r2SCAN+SOC gives La$_4$Cu$_8$Ge$_2$Sb$_5$P in I$\bar{4}$2m a N(E) within ~0.4 eV of E$_F$ of 0.207 states/eV per atom.
HSE06+D3 predicts that a sheet of CaPS$_3$ in R$\bar{3}$ (2 layers) has an ionization potential of 7.54 eV.
LDA predicts that a (110)-oriented surface of Zr$_5$Zn$_4$Ga in P4/mmm (4.4 Å film) has a vacuum work function of 3.89 eV.
PBEsol gives Sc2CrMnCSi2 in Cm a magnetic moment of 0.04 μB per atom.
PET-OMat-S (machine-learned potential) gives Zr2AuC in Cmcm a wavenumber of the lowest-lying optical phonon at the Brillouin zone centre (negative if imaginary) of 48.46 cm^-1.
LDA gives Se substituting for Cl (site 2 of 4) in GaAlCl4 in P21/c (1 in 16) (remark: doubtful: it includes the strain energy of another functional's geometry) a substitutional energy of 2.64 eV.
MS-B86bl gives a neutral F monovacancy in YSeF in P4/nmm (24-atom cell, from the pure elements) (remark: doubtful: it includes the strain energy of another functional's geometry) a formation energy E$_f$ of 5.52 eV.
PET-OMat-S (machine-learned potential) predicts that Mg$_2$Rh$_3$In in Cmmm has a ΔE$_f$ of -0.49 eV/atom.
HSE06 gives the (101) surface of LaRhAsF in P4/nmm (10.9 Å film) a vacuum work function of 3.67 eV.
PBEsol gives LuPt$_2$Si$_2$ in P4/nmm a N(E) within ~0.4 eV of E$_F$ of 0.452 states/eV per atom.
HSE06 gives a sheet of NiNb2S6 in C2/m (1 layer) a N(E) within ~0.2 eV of E$_F$ of 0.097 states/eV per atom.
PET-MAD-S 1.6 (machine-learned potential) gives MgZrZnSn in P$\bar{1}$ a G$_{Hill}$ of 43.82 GPa, an E$_{Hill}$ of 110.6 GPa, a Poisson's ratio (Voigt–Reuss–Hill average) of 0.262, an aggregate compressional wave velocity V$_P$ of 4.644 km s⁻¹, a v$_t$ (polycrystal) of 2.637 km s⁻¹ and a Debye temperature derived from elastic moduli of 323.0 K.
HISS+SOC predicts that a sheet of Pt$_4$S$_3$Se$_3$Te$_2$ in Cm (1 layer) (remark: doubtful: this k-mesh is coarse for a metal) has an electron affinity χ of 4.99 eV.
r2SCAN gives a Ru dopant on a Ta site in 2Ha-TaSe$_2$ (1 in 8) (remark: doubtful: the cells may be in different spin or electronic states, so their differences needn't come from the stated change) a N(E) within ~0.4 eV of E$_F$ of 0.284 states/eV per atom, a spin polarization near the Fermi level of -20.24 %, a net μ$_{spin}$ per cell of 3.905 μ_B and a highest spin magnetic moment among all atomic sites of 0.445 μ_B.
r2SCAN predicts that Re substituting for Si in Zr2Si in I4/mcm (12.5% Re) has an a of 6.596 angstrom, a unit cell dimension c of 5.390 angstrom, an average nearest-neighbor distance at the 10-coordinate dopant site of 2.796 angstrom and an atomic volume change ΔΩ/Ω$_0$ of 0.735 %.
LDA gives Mo$_8$P$_5$ in Pm a N(E) within ~0.4 eV of E$_F$ of 0.565 states/eV per atom.